Simulation summary

In-Zn-O in the amorphous phase (In:Zn at. ratio 1:3), O atom (neighbours Zn at 1.96 Å (which has 4 O), Zn at 1.97 Å (3 O), Zn at 2.06 Å (5 O), In at 2.18 Å (4 O); 2.49 Å from the defect) at an O vacancy holding one H (charge -1; as H on metal; the missing O was bonded to 1 In and 3 Zn; nearest metals In at 1.7 Å, Zn at 1.9 Å, Zn at 2.0 Å, Zn at 2.2 Å and Zn at 3.1 Å) | r2SCAN (remark: not checked against measurements; a learned potential made the glass; it may ionize in a larger cell; metals trap two of the electrons, and in HSE06 such forms are almost never as stable as charge +1; without the cell's charged background, about 0.2 eV higher per unit of positive charge; with the core hole its sign may differ) | ΔEB(O 1s, initial state) with respect to the pristine-film O average: -0.29 eV | initial-state oxygen 1s core-electron binding energy minus that of the same atom without the defect: -0.41 eV
amorphous TiSi2O6, one Ne atom, at one cell's bottleneck, in a ring of 2 Ti, 4 Si and 6 O atoms, centred 1.91 Å from the nearest atom of the undisturbed glass, closest contact Ne to O 2.45 Å | rev-vdW-DF2 on r2SCAN+rVV10 geometries (remark: not checked against measurements; a learned potential made the glass; counted from a lower form of the glass) | energy barrier for diffusion along the easiest path through the glass (highest point minus lowest-energy site): 0.64 eV